Computed values

Formula & System & Functional & Remark & Zn 1s binding energy shift in the initial-state approximation, relative to the Zn mean in the pristine film [eV] & Change in the atom's initial-state Zn 1s binding energy on introducing the defect [eV] \\
\hline
InGaZnO$_{4}$ (amorphous, quench rate = 270 K/ps) & Zn atom (bonded to 4 O; 3.92 Å from the defect) at an O vacancy (charge +2; the missing O was bonded to 2 Ga and 1 Zn; nearest metals Ga at 2.1 Å, Ga at 2.7 Å, Zn at 2.7 Å, Ga at 3.4 Å and Zn at 3.9 Å) & r2SCAN & not checked against measurements; a learned potential made the glass; without the cell's charged background, about 0.2 eV higher per unit of positive charge; with the core hole its sign may differ & 0.22 & 0.12 \\